First-principles data

bond scission in CHC* to give CH* and a carbon adatom on Rh(111) with a pre-existing iodine adlayer of 4.0 atoms per nm², in-plane cell area 1.01 nm²; harmonic transition-state theory on rev-vdW-DF2 (remark: this method missed its lab check on clean surfaces' barriers; the saddle has no imaginary mode on a rigid slab; the barrier may be too low, as DFT didn't follow the whole path); log10 of the forward rate constant in s⁻¹ (200 °C): 5.2; log10 of the forward rate constant in s⁻¹ (300 °C): 6.6; log10 of the forward rate constant in s⁻¹ (400 °C): 7.6; log10 of the backward rate constant in s⁻¹ (300 °C, per site at unit coverages): 3.0